compound	space group	system	method	remark	largest shift of a host atom [Å]
CoTcCl6	No. 162	Tc_i[0], 24-atom supercell	r2SCAN+rVV10	-	2.928
Nb14WRh	No. 65	He_i[0], 32-atom supercell	DFT (r2SCAN)	-	0.164
Rb6AlSb3	No. 11	Rb_i[0], 40-atom supercell	DFT (r2SCAN)	-	1.629
Cd5HgSSe5	No. 146	Cd_i[0], 24-atom supercell	DFT (r2SCAN)	-	2.681
dititanium trisulfide	No. 163	S_i[0], 40-atom supercell	DFT (PBEsol)	-	0.433
Hf4ZrS2Se8	No. 156	Zr_i[0], 45-atom supercell	r2SCAN+D3(BJ)	-	2.789
CoBiAsO5	No. 2	V_O[0] (site 1 of 5), 32-atom supercell	DFT (r2SCAN)	-	0.216
MnVP2O8F2	No. 2	v_O[0] (site 1 of 4), 28-atom supercell	hybrid DFT (HSE06)	-	1.080
lutetium(III) fluoride	No. 221	Li_i[0], 32-atom supercell	DFT (r2SCAN)	-	0.527
Ga3Al3N2P4	Pm	neutral Ga-on-Al antisite (site 2 of 3), 24-atom cell	DFT (r2SCAN)	-	0.070
Ca2Pt3ZnSi4	No. 115	Si_i[0], 40-atom supercell	DFT (r2SCAN)	-	2.233
ScIn6GaN8	No. 6	N_i[0], 32-atom supercell	hybrid DFT (HSE06)	-	0.641
Ga2B4As3Sb3	P3m1	neutral As vacancy (next to 1 B), 36-atom cell	DFT (r2SCAN)	-	0.417
Pd5HgSe	P4/mmm	neutral Pd interstitial, 28-atom cell	DFT (r2SCAN)	-	0.141
Ag3VF8	C222	neutral F interstitial, 36-atom cell	DFT (PBEsol)	-	2.012
CoZnSnO4	No. 74	Co_i[0], 28-atom supercell	DFT (PBEsol)	-	0.323
MgNiF5	C2/c	neutral O interstitial, 28-atom cell	DFT (r2SCAN)	not the ground state	1.244
In7N2PAs4	Imm2	neutral In vacancy (site 5 of 7), 28-atom cell	DFT (r2SCAN)	-	0.776
NaAgF4	No. 140	O_i[0], 24-atom supercell	DFT (r2SCAN)	-	1.013
Sn8GeSi7	No. 81	Si_i[0], 32-atom supercell	DFT (r2SCAN)	-	1.752
hafnium germanate	No. 15	V_O[0], 24-atom supercell	DFT (r2SCAN)	-	0.317
TaTi2C2Si	P-3m1	neutral N interstitial, 48-atom cell	DFT (r2SCAN)	-	0.081
Mg3ZnAl3Ge2	No. 157	Mg_i[0], 27-atom supercell	DFT (r2SCAN)	-	2.572
CrAl8	No. 139	H_i[0], 27-atom supercell	DFT (r2SCAN)	-	0.050
Ni6Zn2C	P4/mmm	neutral O interstitial, 36-atom cell	DFT (r2SCAN)	-	0.307
AuAg7	Fm-3m	neutral O interstitial, 32-atom cell	DFT (r2SCAN)	-	0.244
CuSO4	Pnma	neutral Cu interstitial, 48-atom cell	DFT (r2SCAN)	not the ground state	0.190
In4Ga3P2As5	No. 160	P_i[0], 42-atom supercell	DFT (r2SCAN)	-	1.110
Cd3HgZn2Te6	No. 156	Cu_i[0], 36-atom supercell	DFT (PBEsol)	-	0.165
Ag2Cu3Al2	R3m	neutral Ag vacancy (next to 9 Ag and 3 Cu), 28-atom cell	DFT (r2SCAN)	-	0.047
Mg6In8Ga	R-3	neutral In interstitial, 30-atom cell	DFT (PBEsol)	-	0.448
CaLaAgSe3	P21/m	neutral Se vacancy (next to 1 Ag), 24-atom cell	DFT (r2SCAN)	-	0.941